First-principles data

An In atom (with a share of the trapped electrons; neighbours O at 2.14, 2.24, 2.25 and 2.48 Å; nearest metal In at 2.86 Å; 1.78 Å from the defect) at an O vacancy holding one H (charge -1; as H on metal; the missing O was bonded to 2 In and 1 Ga; nearest metals In at 1.8 Å, Ga at 2.1 Å, In at 2.4 Å, In at 3.5 Å and Ga at 3.5 Å) in amorphous InGaZnO4 (cooled at 270 K/ps) was studied in HSE06 ΔSCF on r2SCAN geometries (remark: not checked against measurements; a learned potential made the glass; it may ionize in a larger cell; metals trap two of the electrons, and in HSE06 such forms are almost never as stable as charge +1; without the cell's charged background, about 0.2 eV higher per unit of positive charge), where its In 3d core-level shift (CLS) from the mean In binding energy in the pristine film equals -0.71 eV.